Calculated properties

Bi2CrS4 in P21/m, no. 11; r2SCAN+rVV10 (remark: the magnetic order is undecided); maximum local moment m_max 2.79 μ_B; saturation magnetization 0.04 T; modulus of the electron spin polarization P(EF) 53 %; magnetic energy difference ΔE = E_other − EFM (lowest-energy other order) 0.0 meV per magnetic atom
Cu2TiO4 in P1, no. 1; DFT-r2SCAN; maximum local moment m_max 0.60 μ_B; saturation magnetization 0.00 T; magnetic energy difference ΔE = E_other − EFM (lowest-energy other order) -76 meV per magnetic atom
CoPd7Si4 in P-6, no. 174; DFT-r2SCAN (remark: the magnetic order is undecided); maximum local moment m_max 1.50 μ_B; saturation magnetization 0.00 T; modulus of the electron spin polarization P(EF) 0.00 %; magnetic energy difference ΔE = E_other − EFM (lowest-energy other order) -1 meV per magnetic atom
Sc4Si3 in P1, no. 1; DFT-r2SCAN (remark: the magnetic order is undecided); maximum local moment m_max 0.15 μ_B; saturation magnetization 0.00 T; modulus of the electron spin polarization P(EF) 0.00 %; magnetic energy difference ΔE = E_other − EFM (lowest-energy other order) 0.0 meV per magnetic atom
Ta2NbO8 in Cmm2, no. 35; DFT-r2SCAN (remark: the magnetic order is undecided); maximum local moment m_max 0.27 μ_B; saturation magnetization 0.07 T; modulus of the electron spin polarization P(EF) 86 %; magnetic energy difference ΔE = E_other − EFM (lowest-energy other order) 1 meV per magnetic atom
NaCr5C9Se8 in C2/m, no. 12; DFT-PBEsol; maximum local moment m_max 2.60 μ_B; saturation magnetization 0.00 T; modulus of the electron spin polarization P(EF) 0.00 %; magnetic energy difference ΔE = E_other − EFM (lowest-energy other order) -45 meV per magnetic atom
CoRu7 in P-6m2, no. 187; DFT-r2SCAN; maximum local moment m_max 1.44 μ_B; saturation magnetization 0.00 T; modulus of the electron spin polarization P(EF) 0.00 %; magnetic energy difference ΔE = E_other − EFM (lowest-energy other order) -39 meV per magnetic atom
ErFeZn2 in C2, no. 5; DFT-r2SCAN (remark: 4f moments left out; the magnetic order is undecided); maximum local moment m_max 2.41 μ_B; saturation magnetization 0.10 T; modulus of the electron spin polarization P(EF) 4 %; magnetic energy difference ΔE = E_other − EFM (lowest-energy other order) -7 meV per magnetic atom
La2Co2S5 in Pbam, no. 55; r2SCAN+rVV10; maximum local moment m_max 2.09 μ_B; saturation magnetization 0.00 T; magnetic energy difference ΔE = E_other − EFM (lowest-energy other order) -57.5 meV per magnetic atom
rutile FeF2; r2SCAN+U; maximum local moment m_max 3.45 μ_B; saturation magnetization 0.00 T; magnetic energy difference ΔE = E_other − EFM (lowest-energy other order) -19 meV per magnetic atom; vs lab value: ordered moment = 4 μB (for Fe, 23 K); FeF2 (amorphous): saturation moment per atom = 1.3 μB (film, approximate; saturated at high field, below 21 K, magnetization)
Ba5CAs2 in P-3, no. 147; DFT-r2SCAN (remark: the magnetic order is undecided); maximum local moment m_max 0.14 μ_B; saturation magnetization 0.02 T; modulus of the electron spin polarization P(EF) 89 %
CoMoF7 in P-1, no. 2; r2SCAN+U+rVV10 (remark: the magnetic order is undecided); maximum local moment m_max 2.60 μ_B; saturation magnetization 0.00 T; magnetic energy difference ΔE = E_other − EFM (lowest-energy other order) -12 meV per magnetic atom
ErNi2ScO5 in P21/c, no. 14; r2SCAN+U (remark: 4f moments left out); maximum local moment m_max 1.67 μ_B; saturation magnetization 0.00 T; magnetic energy difference ΔE = E_other − EFM (lowest-energy other order) -36 meV per magnetic atom
BaCu2Ni2F12 in Pn-3, no. 201; r2SCAN+U; maximum local moment m_max 1.62 μ_B; saturation magnetization 0.00 T; magnetic energy difference ΔE = E_other − EFM (lowest-energy other order) -224 meV per magnetic atom
Zn2InCrS5 in Pc; r2SCAN+rVV10 (remark: the magnetic order is undecided); maximum local moment m_max 2.87 μ_B
Fe3NS2 in C2; DFT-r2SCAN; maximum local moment m_max 3.18 μ_B; saturation magnetization 0.00 T; modulus of the electron spin polarization P(EF) 0.00 %; magnetic energy difference ΔE = E_other − EFM (lowest-energy other order) -375.9 meV per magnetic atom
YBiIrO5 in P21/c; r2SCAN+rVV10 (remark: the magnetic order is undecided); maximum local moment m_max 0.23 μ_B; saturation magnetization 0.00 T; modulus of the electron spin polarization P(EF) 0.00 %; magnetic energy difference ΔE = E_other − EFM (lowest-energy other order) -4 meV per magnetic atom
VCu3P2 in P21; r2SCAN+rVV10 (remark: the magnetic order is undecided); maximum local moment m_max 0.63 μ_B; saturation magnetization 0.04 T; modulus of the electron spin polarization P(EF) 2 %; magnetic energy difference ΔE = E_other − EFM (lowest-energy other order) -1 meV per magnetic atom
Na6Li6Hf4Ti3S18 in P-1; DFT-r2SCAN (remark: the magnetic order is undecided); maximum local moment m_max 0.89 μ_B; saturation magnetization 0.05 T; modulus of the electron spin polarization P(EF) 13 %; magnetic energy difference ΔE = E_other − EFM (lowest-energy other order) 2 meV per magnetic atom
Sc2Co3Ni5 in R3m; DFT-r2SCAN (remark: the magnetic order is undecided); maximum local moment m_max 1.99 μ_B; saturation magnetization 0.58 T; modulus of the electron spin polarization P(EF) 56 %; magnetic energy difference ΔE = E_other − EFM (lowest-energy other order) 3 meV per magnetic atom
Mn2CoGeN in P4/mmm, no. 123; DFT-r2SCAN (remark: the magnetic order is undecided); maximum local moment m_max 3.11 μ_B; saturation magnetization 0.29 T; modulus of the electron spin polarization P(EF) 34 %; magnetic energy difference ΔE = E_other − EFM (lowest-energy other order) -62 meV per magnetic atom
CrRuO5 in P-1, no. 2; r2SCAN+rVV10; maximum local moment m_max 1.50 μ_B; saturation magnetization 0.03 T; modulus of the electron spin polarization P(EF) 26 %
KSrTiOsO6 in F-43m, no. 216; r2SCAN+U; maximum local moment m_max 1.11 μ_B; saturation magnetization 0.00 T; modulus of the electron spin polarization P(EF) 0.00 %; magnetic energy difference ΔE = E_other − EFM (lowest-energy other order) -184 meV per magnetic atom
Y5B2 in P-3m1, no. 164; DFT-r2SCAN (remark: the magnetic order is undecided); maximum local moment m_max 0.47 μ_B; saturation magnetization 0.12 T; modulus of the electron spin polarization P(EF) 33 %